Calculated properties

crystal, symmetry, system, theory, result
trigonal TiNb₂MoN₄, No. 156, (112̄0) in-plane biaxial strain of +0.5%, r²SCAN, N(E) within ~0.2 eV of EF 0.368 states/eV per atom; E(ε) − E(0) 0.983 meV atom⁻¹; average in-plane stress (σxx + σyy)/2 (tensile > 0) 3.317 GPa
hexagonal MnFeGe, No. 194, -, GGA-PBEsol, N(E) within ~0.2 eV of EF 0.813 states/eV per atom; spin polarization near EF -2.04 %; maximum local spin moment 2.215 Bohr magnetons
orthorhombic TiTaCu₂, No. 47, cell parameters taken from TiTaAl₂, GGA-PBEsol, N(E) within ~0.2 eV of EF 1.093 states/eV per atom; average electron speed at the Fermi level 3.646 10⁵ m/s; intraband plasma frequency ωp (isotropic average) 5.725 eV; direction-averaged ρλ 6.894 10⁻¹⁶ Ω m²
WAsI, P-6m2, at 1 GPa, r²SCAN, N(E) within ~0.2 eV of EF 0.756 states/eV per atom